compound; case; theory; remark; enthalpy relative to the separated reactants at 298 K [kJ/mol]
the reactant complex of the gas-phase abstraction Ga(C2H5)3 + O → Ga(CH3CH)(C2H5)2 + OH; triplet; PBE0-D3(BJ)//ωB97X-D3(BJ); not checked against measurements; -154.3
reactant complex of the gas-phase reaction MoH2Cp2 + SiF(OSiH3)3 → MoH2CpF + Si(OSiH3)3(cyclo[CHCHCHCHCH]); "singlet; second reactant: a molecular model of a fluoride; surface modeled: silica"; ωB97M-V//ωB97X-D3(BJ); not checked against measurements; -36.5
an intermediate of the gas-phase protolysis WH2Cp2 + PH3 → WH2(PH2)Cp + CpH; singlet, whose only reacting bonds are the old W-C and the new W-P; r2SCAN-D4//ωB97X-D3(BJ); not checked against measurements; 116.0
the reactant complex of the gas-phase ligand exchange Sb(N(CH3)2)3 + Al(CH3)3 → Sb(N(CH3)2)2(CH3) + Al(N(CH3)2)(CH3)2; singlet; ωB97M-V//ωB97X-D3(BJ); not checked against measurements; -107.6
reactant complex of the gas-phase protolysis Al(CH3CH(CH3)O)(CH3)F + HF → Al(CH3CH(CH3)O)F2 + CH4; singlet; ωB97M-V//ωB97X-D3(BJ); not checked against measurements; -45.8
the reactant complex of the gas-phase ligand exchange Sn(N(CH3)2)4 + BH3 → SnH(N(CH3)2)3 + BH2N(CH3)2; singlet; PBE0-D3(BJ)//ωB97X-D3(BJ); not checked against measurements; -173.6
encounter complex of Mo(CH2CHCHCH2)2 and SiH2Cl2 en route to the oxidative-addition product MoH(CH2CHCHCH2)2(SiHCl2) in the gas phase; triplet; PW6B95-D3(BJ)//ωB97X-D3(BJ); not checked against measurements; -16.6
product complex of the gas-phase ligand exchange Rh(hfac)(CO)2 + BH3 → RhH(CO)2 + BH2OC(CF3)(CHC(CF3)(O)); "singlet; hfac: hexafluoroacetylacetonate"; r2SCAN-D4//ωB97X-D3(BJ); not checked against measurements; -86.3